Relaxed structures from a DFT study of these cases:
- a regular C-C bond with added Cl near the interface of SiO2 on the polar faces of 4H-SiC (model 4)
- a regular C-C bond near the interface of SiO2 on the polar faces of 4H-SiC (model 4)

They can include metastable forms and reference structures, such as a clean host or a free molecule. Learned potentials proposed many of the starting structures, and made any amorphous part.

A periodic cell (C92ClH8O62Si118, net moment 1 μB), relaxed in HSE06:
281
Lattice="11.0972 0 0 -0.4268 11.089 0 -0.2095 -0.4619 25.8273" pbc="T T T"
C 10.214 9.207 0.564
C 1.645 0.387 0.729
C 9.736 1.118 0.732
C 6.709 1.915 0.698
C 0.762 3.325 0.725
C 8.885 4.117 0.664
C 7.175 9.956 0.686
C 3.768 2.569 0.845
C 5.92 4.71 0.819
C 2.944 5.529 0.793
C -0.043 6.276 0.777
C 8.044 7.026 0.808
C 5.069 7.732 0.843
C 2.185 8.559 0.773
C 4.181 10.66 0.761
Si 6.317 0.147 1.268
Si 8.448 2.368 1.31
Si 1.68 6.787 1.32
Si 9.768 7.516 1.323
Si 0.804 9.74 1.323
Si 8.918 10.452 1.266
Si 3.348 0.836 1.392
Si 0.349 1.603 1.357
Si 2.478 3.812 1.37
Si 10.594 4.565 1.355
Si 7.625 5.3 1.389
Si 4.644 6 1.376
Si 6.769 8.235 1.398
Si 5.444 3.052 1.531
Si 3.841 8.967 1.532
C 6.349 0.124 3.204
C 0.36 1.594 3.243
C 8.466 2.345 3.221
C 10.6 4.553 3.246
C 1.66 6.787 3.23
C 9.761 7.521 3.227
C 0.792 9.721 3.224
C 8.909 10.456 3.188
C 3.352 0.842 3.278
C 2.487 3.808 3.267
C 7.62 5.289 3.275
C 4.653 6.012 3.275
C 6.773 8.253 3.277
C 5.474 3.055 3.363
C 3.807 8.983 3.363
Si 9.746 1.098 3.844
Si 1.638 0.358 3.873
Si 6.777 1.828 3.894
Si 3.756 2.569 3.919
Si 0.779 3.32 3.875
Si 8.899 4.057 3.879
Si 5.921 4.793 3.92
Si 2.929 5.538 3.871
Si -0.056 6.288 3.852
Si 8.058 7.02 3.88
Si 5.083 7.737 3.921
Si 2.072 8.496 3.89
Si 10.18 9.236 3.855
Si 7.201 9.982 3.854
Si 4.228 10.724 3.903
C 9.745 1.097 5.742
C -0.065 6.281 5.741
C 10.177 9.24 5.745
C 1.64 0.363 5.759
C 6.773 1.831 5.782
C 3.769 2.573 5.791
C 0.779 3.316 5.758
C 8.897 4.051 5.763
C 5.918 4.793 5.792
C 2.924 5.539 5.756
C 8.049 7.015 5.765
C 5.071 7.749 5.791
C 2.066 8.501 5.767
C 7.196 9.98 5.75
C 4.22 10.722 5.783
Si 8.05 0.604 6.405
Si 5.062 1.35 6.423
Si 2.06 2.092 6.399
Si 10.171 2.818 6.391
Si 7.197 3.557 6.412
Si 4.202 4.302 6.397
Si 1.211 5.045 6.371
Si 9.326 5.778 6.383
Si 6.342 6.516 6.412
Si 3.352 7.265 6.388
Si 0.357 8.006 6.382
Si 8.472 8.745 6.383
Si 5.496 9.482 6.406
Si 2.503 10.228 6.392
Si 10.602 10.964 6.383
C -0.064 -0.117 8.276
C 8.046 0.602 8.301
C 5.059 1.348 8.322
C 2.061 2.105 8.285
C 10.164 2.816 8.288
C 7.193 3.555 8.307
C 4.2 4.299 8.277
C 1.207 5.046 8.25
C 9.317 5.774 8.271
C 6.326 6.511 8.295
C 3.349 7.268 8.268
C 0.355 8.008 8.271
C 8.468 8.741 8.275
C 5.495 9.479 8.303
C 2.505 10.232 8.279
Si 1.651 0.382 8.892
Si 9.745 1.092 8.932
Si 6.771 1.832 8.942
Si 3.768 2.586 8.922
Si 0.766 3.334 8.898
Si 8.9 4.055 8.926
Si 5.901 4.78 8.915
Si 2.917 5.536 8.865
Si -0.071 6.27 8.874
Si 8.032 7.007 8.886
Si 5.052 7.753 8.914
Si 2.072 8.503 8.88
Si 10.174 9.25 8.887
Si 7.203 9.97 8.931
Si 4.211 10.703 8.936
C 2.911 5.536 10.72
C -0.073 6.274 10.743
C 1.664 0.399 10.765
C 9.743 1.087 10.837
C 6.774 1.826 10.838
C 3.756 2.592 10.819
C 0.745 3.348 10.777
C 8.894 4.06 10.826
C 5.887 4.763 10.804
C 8.022 7.001 10.753
C 5.047 7.747 10.805
C 2.07 8.507 10.751
C 10.181 9.258 10.762
C 7.209 9.966 10.83
C 4.217 10.691 10.838
Si 1.641 6.772 11.33
Si 9.744 7.517 11.312
Si 3.379 0.863 11.434
Si 0.362 1.617 11.4
Si 2.443 3.842 11.389
Si 7.586 5.277 11.412
Si 4.599 6.009 11.389
Si 6.766 8.24 11.42
Si 0.805 9.765 11.351
Si 6.36 0.098 11.48
Si 8.483 2.338 11.482
Si 5.465 3.029 11.457
Si 10.586 4.594 11.479
Si 3.752 8.955 11.464
Si 8.911 10.44 11.506
C 9.722 7.534 13.123
C 2.305 3.954 13.238
C 1.641 6.789 13.164
C 0.846 9.846 13.191
C 0.37 1.639 13.255
C 7.517 5.258 13.291
C 4.564 5.984 13.26
C 6.771 8.224 13.309
C 6.384 0.076 13.385
C 3.502 0.893 13.358
C 8.515 2.346 13.4
C 5.422 2.898 13.391
C 3.735 8.898 13.419
C 10.546 4.66 13.475
C 8.93 10.408 13.522
H 3.056 3.246 13.595
Si 8.085 6.999 13.803
Si 1.689 0.45 13.872
C 4.243 2.089 13.938
Si 0.714 3.361 13.948
Si 5.78 4.734 13.908
Si 2.843 5.58 13.866
Si -0.037 6.516 13.91
Si 5.086 7.66 13.907
Si 1.876 8.466 13.913
Si 10.345 9.123 13.913
Si 9.809 1.094 13.979
Si 6.842 1.799 14.026
Si 8.82 4.125 14.012
Si 4.243 10.611 13.96
Si 7.164 9.904 14.063
C 0.36 8.041 15.132
O 8.445 6.967 15.408
O 1.473 0.478 15.505
O 5.657 4.905 15.53
O 2.801 5.521 15.501
O 5.38 7.498 15.522
O 10.039 1.173 15.613
Cl 3.888 2.356 15.599
O 0.756 3.065 15.584
O 8.592 4.352 15.643
O 4.27 10.474 15.591
O 7.019 1.901 15.654
O 6.818 9.849 15.701
Si 0.432 1.563 16.155
H 0.338 8.106 16.213
Si 8.462 5.75 16.48
Si 5.619 6.218 16.498
Si 5.483 10.159 16.616
Si 2.922 5.513 17.11
Si 6.793 1.82 17.252
O 7.053 6.043 17.283
O 9.793 5.757 17.387
O 6.178 0.368 17.527
O 4.317 6.302 17.462
O 1.462 6.075 17.555
O 0.54 1.488 17.742
O 5.739 2.946 17.709
O 4.951 9.159 17.797
O 3.288 4.126 17.875
O 8.1 1.873 18.223
Si -0.014 6.216 18.229
O -0.325 7.778 18.554
Si 4.553 3.467 18.669
O -0.56 10.399 19.131
Si 0.267 0.894 19.214
Si 4.604 9.614 19.327
O 3.942 -0.284 19.438
O 3.832 2.27 19.428
O 0.04 5.265 19.557
Si 0 8.961 19.608
O 5.378 4.371 19.747
Si 8.536 1.934 19.794
O 1.598 9.003 19.768
O 10.158 1.777 19.85
O 5.952 10.048 20.046
O 1.635 0.976 20.072
Si 3.251 0.98 20.154
O 2.259 6.469 20.246
O 4.043 8.367 20.206
O 7.919 3.356 20.329
Si 2.542 8.02 20.634
O 8.005 0.754 20.785
Si 1.08 5.468 20.76
Si 6.468 3.891 20.86
O 8.237 9.253 20.947
O 10.572 8.501 21.069
Si 7.077 10.348 21.119
O 1.787 4.16 21.405
O 5.842 2.596 21.59
O 3.68 1.101 21.725
O 8.601 6.747 21.749
Si 9.165 8.261 21.801
O 6.602 5.12 21.893
O 0.39 6.192 22.031
O 2.154 8.206 22.212
Si 4.595 2.178 22.501
O 6.562 10.066 22.633
Si 7.516 6.106 22.77
O 3.804 3.531 22.903
Si 2.445 4.364 22.89
Si 1.389 7.022 23.029
O 2.598 5.94 23.305
O 6.647 7.372 23.384
O 9.208 8.572 23.404
Si 6.252 8.935 23.753
O 5.206 1.574 23.884
O 8.252 5.185 23.923
O 4.646 9.027 23.978
O 0.97 1.414 24.132
O 7.66 2.56 24.074
O 10.132 3.272 24.115
O 1.509 3.884 24.089
O -0.001 10.047 24.093
O 2.976 -0.344 24.168
O 0.339 7.461 24.182
Si 10.385 8.674 24.523
Si 8.661 3.738 24.602
Si 1.477 -0.002 24.702
Si 0.478 2.84 24.706
Si 6.272 2.287 24.874
Si 3.469 9.621 24.899
O 7.04 9.439 25.076
O 5.743 3.84 25.245
O 2.454 8.332 25.231
H 9.535 0.669 25.46
H 2.766 5.074 25.531
H -0.255 5.802 25.51
H 7.793 6.559 25.546
H 3.628 2.116 25.58
H 4.798 7.28 25.579

A periodic cell (C92ClH8O62Si118, net moment 1 μB), relaxed in HSE06:
281
Lattice="11.0972 0 0 -0.4268 11.089 0 -0.2095 -0.4619 25.8273" pbc="T T T"
C 10.216 9.206 0.567
C 1.645 0.386 0.731
C 9.738 1.117 0.733
C 6.71 1.913 0.703
C 0.763 3.324 0.727
C 8.885 4.116 0.666
C 7.175 9.957 0.684
C 3.769 2.568 0.848
C 5.921 4.709 0.821
C 2.945 5.528 0.796
C -0.041 6.275 0.778
C 8.046 7.025 0.809
C 5.068 7.731 0.844
C 2.185 8.557 0.777
C 4.18 10.659 0.763
Si 6.316 0.146 1.27
Si 8.449 2.367 1.312
Si 1.681 6.785 1.323
Si 9.77 7.514 1.325
Si 0.805 9.739 1.327
Si 8.919 10.451 1.266
Si 3.349 0.835 1.394
Si 0.35 1.602 1.359
Si 2.479 3.811 1.373
Si 10.595 4.564 1.356
Si 7.625 5.298 1.391
Si 4.644 5.999 1.378
Si 6.769 8.234 1.396
Si 5.444 3.051 1.534
Si 3.841 8.965 1.534
C 6.349 0.123 3.204
C 0.364 1.593 3.245
C 8.469 2.344 3.221
C 10.603 4.552 3.247
C 1.663 6.786 3.234
C 9.765 7.519 3.228
C 0.795 9.72 3.227
C 8.911 10.454 3.188
C 3.354 0.841 3.28
C 2.49 3.807 3.269
C 7.623 5.288 3.276
C 4.655 6.012 3.277
C 6.774 8.251 3.276
C 5.476 3.055 3.364
C 3.808 8.982 3.364
Si 9.749 1.098 3.844
Si 1.642 0.357 3.876
Si 6.779 1.827 3.893
Si 3.758 2.568 3.921
Si 0.783 3.318 3.879
Si 8.903 4.056 3.88
Si 5.924 4.793 3.921
Si 2.932 5.536 3.875
Si -0.052 6.285 3.855
Si 8.061 7.019 3.878
Si 5.084 7.737 3.923
Si 2.075 8.493 3.894
Si 10.183 9.234 3.855
Si 7.201 9.98 3.852
Si 4.229 10.722 3.904
C 9.749 1.097 5.74
C -0.059 6.277 5.746
C 10.181 9.237 5.744
C 7.195 9.979 5.747
C 1.645 0.36 5.763
C 6.777 1.831 5.779
C 3.774 2.572 5.793
C 0.786 3.313 5.762
C 8.904 4.05 5.763
C 5.923 4.794 5.792
C 2.929 5.535 5.76
C 8.054 7.015 5.762
C 5.07 7.75 5.793
C 2.07 8.495 5.773
C 4.221 10.72 5.784
Si 8.053 0.602 6.398
Si 5.067 1.347 6.421
Si 2.067 2.089 6.404
Si 10.179 2.817 6.395
Si 7.204 3.558 6.408
Si 4.208 4.3 6.399
Si 1.218 5.04 6.379
Si 9.332 5.778 6.383
Si 6.346 6.521 6.407
Si 3.355 7.257 6.398
Si 0.36 8.002 6.385
Si 8.472 8.746 6.379
Si 5.495 9.483 6.41
Si 2.506 10.222 6.397
Si 10.604 10.962 6.379
C -0.064 -0.12 8.266
C 8.05 0.601 8.288
C 5.068 1.343 8.316
C 2.075 2.098 8.293
C 10.179 2.814 8.295
C 7.205 3.559 8.299
C 4.214 4.295 8.28
C 1.218 5.036 8.263
C 9.325 5.777 8.272
C 6.333 6.525 8.283
C 3.352 7.251 8.285
C 0.357 8.003 8.275
C 8.465 8.748 8.268
C 5.489 9.483 8.309
C 2.505 10.222 8.286
Si 1.647 0.373 8.886
Si 9.746 1.087 8.925
Si 6.783 1.833 8.927
Si 3.789 2.579 8.924
Si 0.785 3.325 8.915
Si 8.912 4.055 8.924
Si 5.918 4.797 8.897
Si 2.927 5.513 8.89
Si -0.062 6.265 8.879
Si 8.038 7.017 8.877
Si 5.053 7.756 8.919
Si 2.074 8.489 8.891
Si 10.171 9.248 8.878
Si 7.198 9.976 8.931
Si 4.205 10.708 8.946
C -0.057 6.263 10.749
C 8.032 7.024 10.74
C 10.17 9.254 10.749
C 1.647 0.383 10.751
C 9.735 1.078 10.824
C 6.794 1.832 10.809
C 3.81 2.576 10.819
C 0.777 3.326 10.809
C 8.916 4.062 10.823
C 5.92 4.803 10.766
C 2.927 5.489 10.764
C 5.043 7.756 10.812
C 2.071 8.481 10.765
C 7.191 9.981 10.832
C 4.196 10.704 10.86
Si 9.755 7.514 11.303
Si 0.791 9.739 11.335
Si 3.336 0.872 11.438
Si 0.344 1.589 11.396
Si 5.542 3.081 11.421
Si 2.498 3.761 11.434
Si 7.621 5.306 11.394
Si 4.62 6.014 11.394
Si 1.659 6.734 11.355
Si 6.763 8.253 11.42
Si 6.341 0.129 11.483
Si 8.491 2.339 11.476
Si 10.612 4.58 11.481
Si 3.746 8.968 11.478
Si 8.898 10.436 11.501
C 9.755 7.512 13.113
C 0.31 1.575 13.249
C 1.701 6.659 13.197
C 0.8 9.743 13.168
C 5.708 3.136 13.281
C 7.623 5.343 13.268
C 4.598 6.005 13.266
C 6.763 8.25 13.309
C 6.327 0.153 13.39
C 3.254 0.951 13.359
C 8.53 2.357 13.396
C 2.479 3.613 13.359
C 3.712 8.971 13.438
C 10.607 4.625 13.469
C 8.895 10.392 13.515
H 4.705 2.851 13.606
Si 8.12 7.049 13.799
Si 1.555 0.332 13.856
C 3.146 2.36 13.932
Si 5.926 4.854 13.874
Si 2.929 5.418 13.901
Si -0.009 6.474 13.911
Si 5.069 7.707 13.915
Si 1.882 8.401 13.91
Si 10.324 9.081 13.92
Si 9.761 1.074 13.977
Si 6.844 1.879 14.013
Si 0.717 3.269 13.959
Si 8.861 4.14 14
Si 4.157 10.751 13.979
Si 7.11 9.943 14.055
C 0.361 8.001 15.13
O 8.454 7.018 15.411
O 1.362 0.375 15.495
O 5.734 4.958 15.498
O 2.827 5.445 15.529
O 5.355 7.535 15.531
O 9.964 1.132 15.619
O 6.983 1.952 15.648
Cl 3.611 2.437 15.59
O 0.682 2.997 15.591
O 8.617 4.393 15.623
O 4.214 10.582 15.607
O 6.755 9.882 15.687
Si 0.363 1.493 16.159
H 0.37 8.052 16.211
Si 8.477 5.787 16.47
Si 5.641 6.247 16.49
Si 5.432 10.21 16.609
Si 2.927 5.522 17.138
Si 6.742 1.865 17.24
O 7.074 6.083 17.284
O 9.809 5.775 17.377
O 6.176 0.397 17.535
O 1.47 6.13 17.54
O 4.34 6.289 17.458
O 5.612 2.947 17.636
O 0.506 1.436 17.742
O 4.89 9.199 17.776
O 3.228 4.172 17.981
O 8.03 1.964 18.235
Si -0.005 6.231 18.227
O -0.337 7.781 18.577
Si 4.516 3.478 18.693
Si 0.24 0.884 19.228
O 10.508 10.391 19.17
Si 4.587 9.625 19.323
O 3.935 -0.269 19.471
O 3.817 2.281 19.471
O 0.062 5.259 19.54
Si -0.012 8.959 19.633
O 5.404 4.355 19.738
O 10.126 1.779 19.838
Si 8.506 1.954 19.797
O 1.587 9.01 19.778
O 5.961 10.017 20.019
O 1.611 0.981 20.082
Si 3.227 0.988 20.182
O 2.264 6.474 20.244
O 4.035 8.372 20.198
O 7.925 3.367 20.385
Si 2.538 8.025 20.635
O 7.97 0.756 20.763
Si 1.092 5.464 20.753
Si 6.462 3.892 20.884
O 8.245 9.267 20.957
O 10.572 8.494 21.097
Si 7.065 10.343 21.107
O 1.802 4.161 21.404
O 5.822 2.599 21.607
O 3.65 1.106 21.754
O 8.586 6.752 21.756
Si 9.156 8.264 21.815
O 6.577 5.128 21.912
O 0.394 6.184 22.024
O 2.153 8.206 22.213
Si 4.579 2.177 22.522
O 6.542 10.061 22.619
Si 7.505 6.108 22.78
O 3.794 3.53 22.935
Si 2.439 4.369 22.898
Si 1.384 7.021 23.026
O 2.596 5.945 23.31
O 6.641 7.375 23.398
O 9.196 8.573 23.419
Si 6.244 8.94 23.752
O 5.2 1.567 23.896
O 8.249 5.182 23.925
O 4.639 9.024 23.979
O 0.979 1.418 24.134
O 7.655 2.557 24.075
O 10.123 3.257 24.116
O 1.485 3.899 24.087
O -0.008 10.051 24.096
O 2.973 -0.348 24.17
O 0.333 7.462 24.175
Si 10.382 8.675 24.527
Si 8.656 3.733 24.603
Si 1.475 -0.001 24.704
Si 0.474 2.839 24.707
Si 6.27 2.284 24.879
Si 3.464 9.619 24.902
O 7.031 9.455 25.073
O 5.744 3.838 25.249
O 2.449 8.33 25.234
H 9.537 0.669 25.462
H 2.766 5.074 25.533
H -0.251 5.801 25.511
H 7.798 6.557 25.547
H 3.628 2.116 25.583
H 4.796 7.278 25.58

A periodic cell (C92ClH8O62Si118, charge -1), relaxed in HSE06:
281
Lattice="11.0972 0 0 -0.4268 11.089 0 -0.2095 -0.4619 25.8273" pbc="T T T"
C 10.215 9.205 0.565
C 1.64 0.388 0.729
C 9.733 1.118 0.729
C 6.704 1.913 0.701
C 0.757 3.325 0.722
C 8.879 4.118 0.658
C 7.171 9.954 0.676
C 3.765 2.569 0.844
C 5.919 4.708 0.816
C 2.941 5.529 0.79
C -0.045 6.276 0.774
C 8.043 7.025 0.803
C 5.067 7.73 0.841
C 2.183 8.558 0.776
C 4.177 10.659 0.761
Si 6.314 0.146 1.263
Si 8.444 2.369 1.304
Si 10.588 4.565 1.349
Si 1.678 6.786 1.319
Si 9.767 7.515 1.32
Si 0.802 9.74 1.322
Si 8.916 10.451 1.26
Si 3.345 0.836 1.388
Si 0.346 1.604 1.355
Si 2.474 3.812 1.365
Si 7.623 5.299 1.386
Si 4.642 5.998 1.372
Si 6.768 8.234 1.392
Si 5.442 3.051 1.528
Si 3.839 8.966 1.531
C 6.349 0.124 3.201
C 0.36 1.595 3.242
C 8.467 2.346 3.217
C 10.599 4.554 3.242
C 1.66 6.787 3.23
C 9.762 7.521 3.225
C 0.793 9.721 3.224
C 8.909 10.457 3.184
C 3.352 0.842 3.275
C 2.487 3.809 3.263
C 7.621 5.29 3.273
C 4.654 6.013 3.272
C 6.774 8.253 3.273
C 5.474 3.056 3.36
C 3.808 8.982 3.362
Si 9.746 1.1 3.842
Si 1.639 0.359 3.871
Si 6.778 1.829 3.889
Si 3.756 2.57 3.916
Si 0.779 3.321 3.873
Si 8.901 4.058 3.878
Si 5.923 4.794 3.917
Si 2.929 5.538 3.869
Si -0.055 6.287 3.852
Si 8.059 7.021 3.878
Si 5.084 7.738 3.92
Si 2.073 8.495 3.89
Si 10.181 9.236 3.853
Si 7.2 9.982 3.851
Si 4.228 10.723 3.9
C 9.748 1.101 5.74
C -0.061 6.281 5.742
C 10.179 9.241 5.743
C 7.198 9.983 5.747
C 1.642 0.363 5.756
C 6.777 1.834 5.775
C 3.772 2.574 5.786
C 0.782 3.318 5.755
C 8.902 4.053 5.763
C 5.923 4.796 5.788
C 2.928 5.539 5.753
C 8.053 7.017 5.763
C 5.073 7.751 5.789
C 2.069 8.499 5.767
C 4.221 10.722 5.778
Si 8.052 0.607 6.404
Si 5.067 1.349 6.415
Si 2.062 2.092 6.396
Si 10.178 2.821 6.396
Si 7.202 3.56 6.411
Si 4.207 4.304 6.393
Si 1.217 5.045 6.375
Si 9.331 5.78 6.385
Si 6.346 6.52 6.411
Si 3.355 7.263 6.392
Si 0.359 8.006 6.385
Si 8.473 8.748 6.383
Si 5.497 9.485 6.407
Si 2.506 10.227 6.392
Si 10.603 10.965 6.381
C -0.065 -0.116 8.27
C 8.048 0.61 8.296
C 5.068 1.346 8.304
C 2.067 2.103 8.276
C 10.179 2.821 8.296
C 7.203 3.562 8.304
C 4.212 4.299 8.268
C 1.218 5.045 8.255
C 9.325 5.779 8.272
C 6.332 6.52 8.289
C 3.355 7.261 8.273
C 0.358 8.008 8.272
C 8.467 8.748 8.272
C 5.494 9.486 8.302
C 2.506 10.228 8.278
Si 1.651 0.38 8.887
Si 9.747 1.096 8.935
Si 6.773 1.841 8.941
Si 3.781 2.58 8.9
Si 0.787 3.334 8.913
Si 8.912 4.059 8.932
Si 5.911 4.79 8.911
Si 2.93 5.526 8.878
Si -0.061 6.269 8.881
Si 8.038 7.015 8.887
Si 5.056 7.76 8.918
Si 2.077 8.497 8.887
Si 10.173 9.252 8.887
Si 7.203 9.98 8.934
Si 4.209 10.71 8.939
C 1.656 0.393 10.749
C 2.933 5.511 10.739
C -0.055 6.269 10.748
C 8.031 7.014 10.749
C 9.739 1.094 10.834
C 6.773 1.845 10.831
C 3.784 2.574 10.766
C 0.786 3.343 10.802
C 8.916 4.067 10.83
C 5.903 4.785 10.789
C 5.051 7.762 10.805
C 2.076 8.491 10.755
C 10.177 9.259 10.757
C 7.204 9.985 10.829
C 4.207 10.705 10.839
Si 1.663 6.745 11.348
Si 9.757 7.514 11.313
Si 0.805 9.754 11.339
Si 3.357 0.877 11.437
Si 0.36 1.608 11.398
Si 5.464 3.059 11.446
Si 2.516 3.788 11.416
Si 7.605 5.289 11.41
Si 4.617 6.025 11.395
Si 6.771 8.257 11.421
Si 6.347 0.123 11.481
Si 8.476 2.349 11.486
Si 10.621 4.584 11.492
Si 3.753 8.973 11.472
Si 8.909 10.448 11.513
C 9.75 7.514 13.123
C 0.341 1.615 13.242
C 1.701 6.688 13.187
C 0.846 9.8 13.168
C 2.633 3.663 13.312
C 7.566 5.28 13.287
C 4.594 6.029 13.261
C 6.78 8.254 13.301
C 6.347 0.128 13.375
C 3.392 1.032 13.355
C 8.455 2.368 13.398
C 5.301 3.013 13.356
C 3.727 8.97 13.423
C 10.65 4.613 13.483
C 8.92 10.417 13.523
C 3.771 2.578 13.766
Si 8.099 7.022 13.803
Si 1.644 0.416 13.859
Si 5.81 4.777 13.892
Si 2.93 5.452 13.896
Si 0.001 6.485 13.917
Si 5.089 7.714 13.908
Si 1.898 8.427 13.901
Si 10.352 9.11 13.915
Si 9.772 1.118 13.985
Si 6.725 1.87 14.019
Si 0.854 3.277 13.955
Si 8.865 4.122 14.013
Si 4.186 10.744 13.962
Si 7.138 9.946 14.062
H 3.75 2.578 14.857
C 0.379 8.023 15.12
O 8.451 6.995 15.405
O 1.356 0.364 15.476
O 5.655 4.917 15.515
O 2.809 5.416 15.526
O 5.405 7.52 15.508
O 10.012 1.24 15.604
O 6.933 1.947 15.638
O 0.838 3.002 15.582
O 8.62 4.378 15.633
O 4.271 10.549 15.576
O 6.792 9.878 15.689
Si 0.435 1.526 16.174
H 0.389 8.086 16.199
Si 8.462 5.772 16.475
Si 5.614 6.232 16.486
Si 5.464 10.221 16.614
Cl 3.437 1.757 17.041
Si 2.9 5.552 17.147
Si 6.79 1.866 17.255
O 7.051 6.062 17.266
O 9.787 5.789 17.384
O 4.3 6.361 17.413
O 6.258 0.382 17.549
O 1.436 6.19 17.506
O 5.803 3.017 17.745
O 0.401 1.446 17.757
O 4.888 9.218 17.773
O 3.183 4.292 18.084
O 8.134 1.906 18.195
Si -0.021 6.257 18.223
Si 4.424 3.337 18.588
O -0.37 7.8 18.592
O 10.484 10.404 19.201
Si 0.224 0.901 19.252
Si 4.586 9.642 19.32
O 3.962 -0.242 19.515
O 0.059 5.272 19.526
Si -0.025 8.976 19.646
O 3.823 2.385 19.745
O 5.313 4.323 19.688
Si 8.508 1.955 19.783
O 1.576 9.023 19.777
O 10.13 1.795 19.909
O 5.974 9.981 20.016
O 1.604 0.975 20.09
Si 3.22 1.001 20.22
O 2.252 6.486 20.24
O 4.025 8.381 20.183
O 7.864 3.352 20.327
Si 2.532 8.036 20.624
Si 1.088 5.466 20.739
O 7.962 0.752 20.752
Si 6.379 3.886 20.801
O 8.25 9.265 20.968
O 10.577 8.498 21.115
Si 7.068 10.343 21.099
O 1.776 4.161 21.405
O 5.824 2.61 21.644
O 8.587 6.745 21.749
O 3.63 1.038 21.817
O 6.556 5.132 21.841
Si 9.156 8.254 21.817
O 0.387 6.187 22.014
O 2.154 8.209 22.21
Si 4.561 2.159 22.509
O 6.543 10.06 22.617
Si 7.476 6.086 22.732
Si 2.427 4.362 22.888
O 3.762 3.502 22.95
Si 1.383 7.018 23.009
O 2.591 5.94 23.301
O 6.63 7.364 23.374
O 9.191 8.558 23.425
Si 6.243 8.929 23.736
O 5.182 1.56 23.905
O 8.211 5.163 23.897
O 4.639 9.02 23.98
O 0.975 1.422 24.136
O 7.653 2.532 24.082
O 10.111 3.256 24.114
O 1.465 3.915 24.088
O -0.02 10.055 24.099
O 2.963 -0.356 24.177
O 0.341 7.465 24.172
Si 10.383 8.669 24.52
Si 8.639 3.729 24.586
Si 1.468 0 24.7
Si 0.464 2.845 24.699
Si 6.257 2.276 24.869
Si 3.464 9.616 24.897
O 7.029 9.436 25.066
O 5.743 3.836 25.246
O 2.454 8.324 25.237
H 9.532 0.671 25.458
H 2.761 5.076 25.527
H -0.253 5.804 25.508
H 7.795 6.555 25.54
H 3.627 2.117 25.579
H 4.797 7.28 25.577
